## surface reaction CH₃C(CH)O* + O* ⟶ CH₃C(C)O* + OH* on the Rh(111) slab
harmonic transition-state theory on optB88-vdW//rev-vdW-DF2 results
remark: the same calculation in rev-vdW-DF2 missed its lab check on barriers
lg(k_f/s⁻¹) at 200 °C, site-normalised, unit coverages: -2.2
lg(k_f/s⁻¹) at 300 °C, site-normalised, unit coverages: 0.5
lg(k_f/s⁻¹) at 400 °C, site-normalised, unit coverages: 2.4
log10 of the site-normalized backward rate constant in s⁻¹ at unit coverages, 300 °C: 3.3

## gas-phase dissociative electron attachment e⁻ + Hf(MeCp)(NMe2)3 → Hf(NMe2)3 + MeCp⁻
B2GP-PLYP-D3(BJ)//ωB97X-D3(BJ) results
remark: not checked against measurements
thermochemical reaction threshold ΔE(0 K): 2.83 eV

## HfO₂:La (Pca2₁, 6.25% cation-site substitution, 1.56% of O sites vacant for charge balance), coherently strained (001) film, -3% biaxial, disorder represented by one Hf₃₀La₂O₆₃ quasirandom cell, single ferroelectric domain, 1-axis long, 3-axis parallel to the fluorite-referenced polarization
DFT (LDA) results
remark: not checked against measurements
C11: 441 GPa
C22: 363 GPa
C33: 411 GPa
C23: 165 GPa
C13: 168 GPa
C12: 198 GPa

## Co (P63/mmc), cleavage through a sheet of Zr on Co sites in the (0001) plane, 4.78 Zr per nm² or 1 per 4 primitive cells of the plane, neutral cell, cut between atomic planes 1.98 Å apart
r2SCAN on rescaled PBEsol geometries results
remark: not checked against measurements
change in rigid work of separation per Zr atom relative to the pure crystal: -0.39 eV
peak tensile stress in unrelaxed cleavage, approximated by the stress at PBEsol's peak-stress opening: 30.1 GPa
peak traction change Δσ_max/σ_max,0 relative to the pure crystal (estimated at the PBEsol peak opening): -13.4 %

## pristine Mo(110), MoO2Cl2 adsorbed on a full inhibitor layer of butylamine (bound by BuNH2 → C4H10N* + ½ H2; 5.9 per nm²), less one molecule per cell,, 10 Pa gas pressure, 1.54 nm² cell
transition-state theory on r2SCAN+rVV10 results
remark: not checked against measurements; it binds more strongly between the inhibitors; the adsorbed precursor is ionized, so this holds only at about one per cell; with estimated vibrations
log10 of the equilibrium fractional coverage of the molecular (non-dissociated) precursor state at 400 °C, ignoring its reactions: -6.0

## reaction Ta(N(CH3)2)2* → Ta(CH3NCH2)(N(CH3)2)* + H* on Si-terminated TaSi2(10-12)
RPBE//rev-vdW-DF2 results
remark: the barrier may be too low, as DFT didn't follow the whole path
forward barrier E_a,fwd, referenced to the adsorbed reactant: 1.36 eV

## one added water molecule (whole or as two hydroxyls) in amorphous In-Zn oxide (In:Zn = 1:1), at a site beside a void where it rests at charge 0 as two hydroxyls, with O bonded to Zn at 1.99 Å, Zn at 2.12 Å, Zn at 2.47 Å, and O bonded to Zn at 2.02 Å, In at 2.22 Å, Zn at 2.36 Å, Fermi level at the conduction band minimum, against water vapour
DD-PBE0 results
remark: a learned potential made the glass; not checked against measurements, and a related check on crystals missed; without dispersion; one site in one model
E_f (q = 0): -0.60 eV

## one O2 molecule on free-standing graphene with a six-atom hole (one ring) whose 6 rim atoms are replaced by O
rev-vdW-DF2 on r2SCAN+rVV10 geometries results
remark: r2SCAN+rVV10 missed its lab check on the few such cases measured; partly strain, at r2SCAN+rVV10's lattice constant
E_TS − E_sheet − E_gas for permeation: 0.020 eV
barrier to pass through the sheet from its deepest physisorption well: 0.135 eV
energy barrier from the in-pore well to the highest point of the permeation path: 0.134 eV

## amorphous InGaZnO4 of low density (5.24 g/cm³), O atom (bonded to 1 In, 1 Ga and 1 Zn; 3.48 Å from the defect) at an O vacancy holding one H (charge +1; as H on metal; the missing O was bonded to 2 Ga and 2 Zn; nearest metals Ga at 1.8 Å, Ga at 1.9 Å, Zn at 2.6 Å, Zn at 3.3 Å and Zn at 3.6 Å)
DFT (r2SCAN) results
remark: not checked against measurements; a learned potential made the glass; without the cell's charged background, about 0.2 eV higher per unit of positive charge; with the core hole its sign may differ
initial-state contribution to the O 1s binding energy shift from the average over O atoms in the defect-free film: -0.43 eV
O 1s binding energy shift in the initial-state approximation, relative to the same atom without the defect: -0.09 eV

## dissociation of adsorbed SiF₄ into SiF₃* and F* on Si-terminated t-MoSi₂(112) (tetragonal)
r2SCAN+rVV10//rev-vdW-DF2 results
remark: the same calculation in rev-vdW-DF2 missed its lab check; DFT didn't follow the whole path
forward barrier E_a,fwd, referenced to the adsorbed reactant: 0.91 eV
energy of the activated complex relative to the reactant in the gas phase: 0.65 eV

## the reaction CH2NC(CH3)NC* → CHNC(CH3)NC* + H* on Ru(0001)
harmonic transition-state theory on optB88-vdW//rev-vdW-DF2 results
remark: the same calculation in rev-vdW-DF2 missed its lab check on barriers
base-10 logarithm of the forward reaction rate constant in s⁻¹ at 200 °C: 10.5
base-10 logarithm of the forward reaction rate constant in s⁻¹ at 300 °C: 10.9
base-10 logarithm of the forward reaction rate constant in s⁻¹ at 400 °C: 11.3
log10 of the site-normalized backward rate constant in s⁻¹ at unit coverages, 300 °C: 7.6

## (0001)-oriented 4H-SiC with a single OH attached to every outermost silicon atom, F atom (bonded to B; accepting an H bond from O; one of 2 alike) of intact adsorbed BF3, areal coverage of 1.02 per square nanometer
HSE06 ΔSCF on r2SCAN+rVV10 geometries results
remark: not checked against measurements; an idealized termination
ΔBE(F 1s) vs. F bonded to B in BF₃(g): -3.70 eV